Computed values

Task: estimate the r2SCAN result for a substitutional Ca impurity at the Al site adjacent to a substitutional Zr impurity at the Al site in AlN (charge 0) (remark: such values missed their lab check, which had only other elements).
Answer: initial-state Al 2p BE shift vs. pristine bulk (one atom, 3.8 Å from defect center) 0.35 eV, initial-state Al 2p BE shift vs. pristine bulk (one atom, 4.0 Å from defect center) -0.18 eV, initial-state Al 2p BE shift vs. pristine bulk (one atom, 4.2 Å from defect center) -0.29 eV, ΔE_B(Al 2p) relative to the perfect crystal (initial state, mean of 2 atoms 4.5 Å from the defect centre) 0.24 eV, ΔE_B(Al 2p) relative to the perfect crystal (initial state, mean of 2 atoms 4.6 Å from the defect centre) -0.21 eV and initial-state Al 2p BE shift vs. pristine bulk (one atom, 6.2 Å from defect center) 0.40 eV

Q: What does r2SCAN give for C on O's site next to La on Al's site in alpha-Al2O3 (R-3c) (charge 0) (remark: such values missed their lab check, which had only other elements)?
A: The initial-state Al 2p BE shift vs. pristine bulk (one atom, 2.2 Å from defect center) is -0.65 eV, the initial-state Al 2p BE shift vs. pristine bulk (one atom at 2.3 Å from the defect center, lower-valued of 2 distinct environments there) is -0.48 eV, the initial-state ΔE_B(Al 2p) w.r.t. perfect crystal (one atom at r = 2.3 Å from defect center, higher-valued of 2 site types at this r) is -0.33 eV, the initial-state Al 2p BE shift vs. pristine bulk (one atom, 3.6 Å from defect center) is 0.01 eV and the initial-state Al 2p BE shift vs. pristine bulk (one atom, 4.4 Å from defect center) is 0.45 eV.